Calculated properties

B1WC run on InGa3Al4SbAs7 in P1, #1 (remark: doubtful: it includes the strain energy of another functional's geometry) finished: ΔH_mix relative to InGa3Al4As8 (C2) and InGa3Al4Sb8 (C2) = 16.31 meV/atom